Computed values

r²SCAN gives KNi2S2 (I4/mmm) an elastic constant (C11) of 107 GPa, an elastic constant (C12) of 30.5 GPa, an elastic constant (C13) of 25.9 GPa, an elastic constant (C33) of 70.4 GPa, an elastic constant (C44) of 22.8 GPa and an elastic constant (C66) of 41.3 GPa. r²SCAN predicts that Ca2Ag9In intermetallic (#166) has an interband ε2 (0.5 eV) of 136, an interband ε2 (0.75 eV) of 82, an interband ε2 (1 eV) of 45, an interband ε2 (1.25 eV) of 26, an interband ε2 (1.5 eV) of 18 and an interband ε2 (2 eV) of 8.1.